{"compound": "monoclinic Pd₂AgSn₈", "space_group": "C2/m, #12", "method": "PBEsol", "N(E) within ~0.4 eV of E_F [states/eV per atom]": 0.435}
{"compound": "tetragonal NbFeIr₂", "space_group": "P4/mmm, #123", "method": "r2SCAN", "N(E) within ~0.4 eV of E_F [states/eV per atom]": 0.675, "spin polarisation of the electronic states near the Fermi level [%]": -8.14, "largest on-site spin moment [Bohr magnetons]": 2.429}
{"compound": "rhombohedral Ni₂AuSn₄", "space_group": "R3̄m, #166", "system": "Zn_{Ni}, 1 in 8", "method": "r2SCAN", "N(E) within ~0.4 eV of E_F [states/eV per atom]": 0.366}
{"compound": "tetragonal MgInAl", "space_group": "I4mm, #107", "method": "OFR2", "N(E) within ~0.4 eV of E_F [states/eV per atom]": 0.448}
{"compound": "hexagonal Ti₅Ge₃", "space_group": "P6₃/mcm, #193", "system": "Lu_{Ti} (15-fold site), 1 in 20", "method": "HSE06", "N(E) within ~0.4 eV of E_F [states/eV per atom]": 0.429}
{"compound": "In3Se4", "space_group": "R-3m", "method": "optB86b-vdW", "N(E) within ~0.4 eV of E_F [states/eV per atom]": 0.208}
{"compound": "hexagonal PtCuZn₃Sn₂", "space_group": "P6₃/mmc, #194", "method": "HSE06", "N(E) within ~0.4 eV of E_F [states/eV per atom]": 0.217}
{"compound": "tetragonal LiSc₂Ni", "space_group": "P4/mmm, #123", "method": "GAM", "N(E) within ~0.4 eV of E_F [states/eV per atom]": 1.044}
{"compound": "ZrTiSeTe3", "space_group": "Pm", "method": "rVV10", "N(E) within ~0.4 eV of E_F [states/eV per atom]": 0.473}
{"compound": "Co6Hf2ZrSi6", "space_group": "C2/m", "system": "neutral Zr-on-Hf antisite, 30-atom cell", "method": "HSE06", "N(E) within ~0.4 eV of E_F [states/eV per atom]": 0.293}
{"compound": "delta-AuSn", "space_group": "P6₃/mmc, #194", "system": "Ir_{Sn}, 1 in 16", "method": "HSE06", "N(E) within ~0.4 eV of E_F [states/eV per atom]": 0.339}
{"compound": "tetragonal CrCuAl₂", "space_group": "P4/mmm, #123", "system": "Ni_{Cr}, 1 in 8", "method": "r2SCAN", "N(E) within ~0.4 eV of E_F [states/eV per atom]": 0.391, "spin polarisation of the electronic states near the Fermi level [%]": 5.86, "total spin moment m_s of the cell [Bohr magnetons]": 16.83, "largest on-site spin moment [Bohr magnetons]": 2.918}